First-principles data

Crystal	Case	Theory	Remark	Result
Sc(Me-amd)2 adsorbed on Sc/Si-terminated ScSi(010) (axes c < a < b)	Me-amd: N,N'-dimethylacetamidinate	rev-vdW-DF2	the program warned about an electronic state	C–C bond length in the adsorbate 1.50 angstrom
tetragonal (P42/nmc) ZrO2 co-doped with La on 6.25% and Al on 6.25% of the cation sites, with compensating vacancies on 3.12% of the O sites	fully relaxed, single Zr28La2Al2O62 SQS	HSE06 on r2SCAN+rVV10 geometries	not checked against measurements; the tetragonal cell is distorted, and is tetragonal only on average	calculated E_gap (counting any defect levels) 5.4 eV